DFT results

Task: estimate the optB88-vdW//r2SCAN+rVV10 result for the reaction [C2H6N]* + Ru(tmm)(CO)3 → [C2H6N]Ru(tmm)(CO)2* + CO (Ru(tmm)(CO)3 = tricarbonyl(trimethylenemethane)ruthenium) at a full inhibitor layer of bis(dimethylamino)dimethylsilane (bound by SiMe2(NMe2)2 → SiC4H12N* + C2H6N*; 1.1 per nm²) on bare TiN(100) (1.78 nm² cell) (remark: not checked against measurements; its electronic state is in doubt).
Answer: ETS relative to the separated reactants 0.74 eV and ETS − EIS, with the adsorbed state as initial state (IS) 1.59 eV

Q: What does r²SCAN give for glide on (111) with slip vector 1/6[11-2] in ZnTe [F-43m] (in the glide set, with 10×10²⁰ free holes per cm³)?
A: The length of the slip vector, b is 2.496 Å.